Calculated properties

According to BLYP, face-centered tetragonal In (under uniaxial strain of +1% in the [001] direction) has an ab-plane ρ × λ of 8.824 10⁻¹⁶ Ω m² and a ρλ product along [001] of 9.164 10⁻¹⁶ Ω m².

At the r2SCAN level, HfTi2 [P6/mmm] shows an ab-plane ρ × λ of 17.09 10⁻¹⁶ Ω m² and a ρλ product along [001] of 23.38 10⁻¹⁶ Ω m².

At the r2SCAN level, CuPt$_2$Zn [No. 119] shows an ab-plane ρ × λ of 10.95 10⁻¹⁶ Ω m² and a ρλ product along [001] of 8.048 10⁻¹⁶ Ω m².

At the r2SCAN level, WTaN$_2$ [No. 156] shows an ab-plane ρ × λ of 9.200 10⁻¹⁶ Ω m² and a ρλ product along [001] of 13.87 10⁻¹⁶ Ω m².

At the PBEsol level, KSr3Zn2 [P4mm] shows an ab-plane ρ × λ of 18.74 10⁻¹⁶ Ω m², a ρλ product along [001] of 31.62 10⁻¹⁶ Ω m², a Poisson's ratio (Hill) of 0.226, a longitudinal wave velocity of the polycrystalline aggregate of 2.946 km s⁻¹, a polycrystalline transverse sound velocity of 1.752 km s⁻¹ and a Debye temperature derived from elastic moduli of 172.6 K.

At the r2SCAN level, TaRuRhAl [No. 119] shows an ab-plane ρ × λ of 154.4 10⁻¹⁶ Ω m² and a ρλ product along [001] of 5.686 10⁻¹⁶ Ω m².

At the r2SCAN level, RuPtGa$_2$ [No. 123] shows an ab-plane ρ × λ of 16.30 10⁻¹⁶ Ω m² and a ρλ product along [001] of 15.14 10⁻¹⁶ Ω m².

According to r2SCAN, Sc$_2$SbTe [No. 187] (using the Sc$_2$SbSe cell parameters) has an ab-plane ρ × λ of 23.15 10⁻¹⁶ Ω m² and a ρλ product along [001] of 16.66 10⁻¹⁶ Ω m².